First-principles data

At the r2SCAN on HSE06 geometries level, Ir replacing Si (IrSi) in 3C-SiC (3C polytype, charge 0, spin 1/2, about Cs symmetry, nucleus: Ir with 4 C at 1.99 to 2.00 Å, part of the defect and with the most spin) (remark: transition-metal guests' couplings missed their lab check; probably depends on the cell's size; the orbital term is left out, and may be large; the isotropic part lacks core polarization; in a test radical the isotropic part was over 25% off the all-electron value) shows an anisotropic ¹⁹³Ir hyperfine constant b (A∥ = a + 2b) of 10.6 MHz.